Computed values

compound, space group, theory, result
Hf2CoIrBi2, Pm, r²SCAN, atomic volume 20.8 Å3/atom
Nb3SI4Br3, P3m1, HSE, calculated energy gap 1.52 eV